Computed values

Q: What does optB88-vdW//rev-vdW-DF2 give for AlFI on Al-terminated Al₃Ti(110) (remark: the same calculation in rev-vdW-DF2 missed its lab check)?
A: The formation energy (against Al(s), HF(g), HI(g) and H2(g)) is -3.88 eV.

Q: What does ωB97M-V//r²SCAN+rVV10 give for the reaction N-Zr(NMe2)3* + NH3 → N-Zr(NH2)(NMe2)2* + HNMe2 (co-reactant's ligand exchange; following N-H* + Zr(NMe2)4 → N-Zr(NMe2)3* + HNMe2; the grafted Zr is bonded to one NH and one NH2 of the surface) on NH₂/NH-terminated β-Si₃N₄(0001) (6.0 NH₂ nm⁻², 6.0 NH nm⁻²) (1.50 nm² surface cell) (remark: r2SCAN+rVV10 missed its lab check on barriers; the saddle covers only part of the step)?
A: The activation barrier (from the adsorbed state) is 1.13 eV, the transition-state energy (relative to the separated reactants) is 0.48 eV and the reverse barrier (from the adsorbed products) is 0.93 eV.

Task: estimate the RPBE on rescaled rev-vdW-DF2 geometries result for Zr_Ni in NiAl(110) (Al/Ni-terminated, site depth 4.2 Å) (remark: the same calculation in rev-vdW-DF2 missed its lab check on pure metals).
Answer: substitution energy (Zr taken from solid Zr, Ni returned to ferromagnetic solid Ni) 2.33 eV

Q: What does DFT (LDA) give for lutetium-doped wurtzite GaN (50% of cation sites) (unstressed, one Ga₂₄Lu₂₄N₄₈ SQS, uniform polarity inversion across the flat-layer hexagonal state) (remark: not checked against measurements)?
A: The switching barrier is 115.4 meV per formula unit, the energy of the reversed state relative to the start, with the dopants left in place is 3.6 meV per formula unit and the spontaneous polarization (half the charge switched along c) is 97.1 μC/cm².

Q: What does DFT-r2SCAN give for the point defect Nb_Mg in MgO (space group Fm3̄m) (neutral charge state, spin magnetic moment 3 μB)?
A: The distance from Nb to O (the 6 nearest O) is 2.21 Å and the stretching force constant between Nb and O (the 6 nearest O) is 7.5 eV/Å².

Q: What does DFT-r2SCAN give for a Zn atom (bonded to 4 O at 1.95 to 2.00 Å) in underdense amorphous InGaZnO₄ of density 4.75 g/cm³ (quenched, defect-free, sample ID 5) (remark: such values missed their lab check; a learned potential made the glass)?
A: The quadrupole coupling C_Q of ⁶⁷Zn is 18.8 MHz and the field-gradient asymmetry η is 0.41.

Q: What does CCSD(T)//ωB97X-D3(BJ) give for the gas-phase ion-pair formation e⁻ + InMe2(vinyl) → InMe(vinyl)⁺ + CH3⁻ + e⁻ (remark: not checked against measurements)?
A: The thermochemical threshold energy at 0 K is 8.62 eV.

Q: What does r²SCAN ΔSCF on r²SCAN+rVV10 geometries give for a Cl atom (bonded to Hf; accepting an H bond from O; Cl-Hf 2.41 Å; one of 2 alike) of intact adsorbed HfCl4 on α-cristobalite SiO2(101) with 4.9 single silanols per nm² (coverage 0.61 per nm²) (remark: not checked against measurements)?
A: The core-level Cl 2p3/2 binding-energy shift (relative to Cl bonded to Hf in gaseous HfCl4) is -1.71 eV, the initial-state part of the Cl 2p3/2 shift (relative to Cl bonded to Hf in gaseous HfCl4) is -0.89 eV and the final-state (screening) part of the Cl 2p3/2 shift (relative to Cl bonded to Hf in gaseous HfCl4) is -0.82 eV.